First-principles data

Compound, Symmetry, Functional, Result, experiment
brannerite-type V₂ZnO₆, -, DFT (r2SCAN), theoretical density 4.36 g/cc; E_hull (compound itself excluded from the hull) 5 meV atom⁻¹; energy of cohesion 5.43 eV per atom, "V2ZnO6 (C2): density = 4350 kg/m³, or 4.35 g/cm³"
CdGeP₂ chalcopyrite, -, DFT (r2SCAN), theoretical density 4.57 g/cc; E_hull (compound itself excluded from the hull) -18 meV atom⁻¹; energy of cohesion 3.10 eV per atom, density = 4.48 g/cm³ (chalcopyrite)
rhombohedral Zr₃Sc₅N₈, No. 166, DFT (r2SCAN), theoretical density 5.45 g/cc; E_hull (compound itself excluded from the hull) 3 meV atom⁻¹; energy of cohesion 6.85 eV per atom; density of states at the Fermi energy 0.21 per eV per atom, -
Sr2Ru3O8, C2/m, DFT (r2SCAN), theoretical density 5.60 g/cc; E_hull (compound itself excluded from the hull) 39 meV atom⁻¹; energy of cohesion 5.29 eV per atom, -
Ca5Cr2N7, P-1, DFT (r2SCAN), theoretical density 3.38 g/cc; E_hull (compound itself excluded from the hull) -14 meV atom⁻¹; energy of cohesion 4.82 eV per atom, -
rhombohedral InSbTe₃, No. 160, rev-vdW-DF2, theoretical density 5.85 g/cc; E_hull (compound itself excluded from the hull) 37 meV atom⁻¹, -
trigonal NbTi₄Ge₃, No. 162, DFT (r2SCAN), theoretical density 6.37 g/cc; E_hull (compound itself excluded from the hull) 12 meV atom⁻¹; energy of cohesion 5.31 eV per atom; density of states at the Fermi energy 0.62 per eV per atom, -
B1 CaPo, -, DFT (r2SCAN), theoretical density 5.91 g/cc; energy of cohesion 3.78 eV per atom, density = 6.04 g/cm³ (halite type)
rhombohedral WTaAgO₆, No. 146, r²SCAN+rVV10, theoretical density 8.24 g/cc; E_hull (compound itself excluded from the hull) 28 meV atom⁻¹; energy of cohesion 6.36 eV per atom, -
BaSb2O(BO3)2, Pnma, DFT (r2SCAN), theoretical density 4.56 g/cc; E_hull (compound itself excluded from the hull) 33 meV atom⁻¹; energy of cohesion 5.53 eV per atom, -
rock-salt SrTe, No. 225, r²SCAN+rVV10, theoretical density 4.81 g/cc; E_hull (compound itself excluded from the hull) -337 meV atom⁻¹; energy of cohesion 4.25 eV per atom, "density = 4.83 g/cm³ (rock-salt), cohesive energy = 660 kJ/mol (heats of formation)"
monoclinic GaMgAgTe₃, No. 8, DFT (r2SCAN), theoretical density 5.08 g/cc; E_hull (compound itself excluded from the hull) 29 meV atom⁻¹; energy of cohesion 2.92 eV per atom, -
orthorhombic Al₃Tb₂Ge₄, No. 64, DFT (r2SCAN), theoretical density 6.62 g/cc; E_hull (compound itself excluded from the hull) 56 meV atom⁻¹; density of states at the Fermi energy 0.23 per eV per atom, -
trigonal AlSiTe₃, No. 162, r²SCAN+D4, theoretical density 4.95 g/cc; E_hull (compound itself excluded from the hull) -8 meV atom⁻¹, -
trigonal Ti₃TeS₅, No. 156, r²SCAN+rVV10, theoretical density 3.87 g/cc; E_hull (compound itself excluded from the hull) 35 meV atom⁻¹; energy of cohesion 5.03 eV per atom; density of states at the Fermi energy 0.24 per eV per atom, -
monoclinic GaCdCuS₃, No. 8, r²SCAN+rVV10, theoretical density 4.64 g/cc; E_hull (compound itself excluded from the hull) 27 meV atom⁻¹; energy of cohesion 3.66 eV per atom, -
orthorhombic GaSrNaF₆, No. 19, DFT (r2SCAN), theoretical density 3.86 g/cc; E_hull (compound itself excluded from the hull) -3 meV atom⁻¹; energy of cohesion 4.64 eV per atom, -
cubic ordered In₀.₈₇₅Ga₀.₁₂₅Sb, No. 216, r²SCAN+rVV10, theoretical density 5.66 g/cc; E_hull (compound itself excluded from the hull) 7 meV atom⁻¹; energy of cohesion 2.94 eV per atom; density of states at the Fermi energy 0.00 per eV per atom, -
tetragonal AlZnAu₂, No. 99, DFT (r2SCAN), theoretical density 12.31 g/cc; E_hull (compound itself excluded from the hull) 11 meV atom⁻¹; energy of cohesion 3.29 eV per atom; density of states at the Fermi energy 0.24 per eV per atom, -
monoclinic In₂Bi₅O₁₂, No. 12, DFT (r2SCAN), theoretical density 8.86 g/cc; E_hull (compound itself excluded from the hull) 85 meV atom⁻¹; energy of cohesion 3.92 eV per atom; density of states at the Fermi energy 0.22 per eV per atom, -
monoclinic FeNa₃O₃, No. 14, DFT (r2SCAN), theoretical density 3.06 g/cc; E_hull (compound itself excluded from the hull) -10 meV atom⁻¹; energy of cohesion 4.02 eV per atom, -
monoclinic Pr₂C₃N₆, No. 12, r²SCAN+rVV10, theoretical density 4.23 g/cc; E_hull (compound itself excluded from the hull) -315 meV atom⁻¹, -
orthorhombic ZnTi₄O₂, No. 63, DFT (r2SCAN), theoretical density 5.59 g/cc; E_hull (compound itself excluded from the hull) 78 meV atom⁻¹; energy of cohesion 5.35 eV per atom; density of states at the Fermi energy 0.44 per eV per atom, -
cubic GaIrSc₂, No. 225, DFT (r2SCAN), theoretical density 8.32 g/cc; E_hull (compound itself excluded from the hull) 39 meV atom⁻¹; energy of cohesion 5.37 eV per atom; density of states at the Fermi energy 0.44 per eV per atom, -